At the HSE06 level, a V_O–H complex near the Al2O3/cation-terminated In0.5Ga0.5As(001) interface (0.1 Å deep in In0.5Ga0.5As, from interface 1 at its cation-terminated top (001) face bordering Al2O3) (remark: one site in one model; the passivant doesn't stay bonded at the defect; not checked against measurements) shows a binding energy (positive if bound) relative to interstitial H 4.4 Å into the amorphous Al2O3 (Fermi level at the VBM of In0.5Ga0.5As) of -1.01 eV, a binding energy (positive if bound) relative to interstitial H 4.4 Å into the amorphous Al2O3 (Fermi level at mid-gap of In0.5Ga0.5As) of -1.01 eV and a binding energy (positive if bound) relative to interstitial H 4.4 Å into the amorphous Al2O3 (Fermi level at the CBM of In0.5Ga0.5As) of -1.01 eV.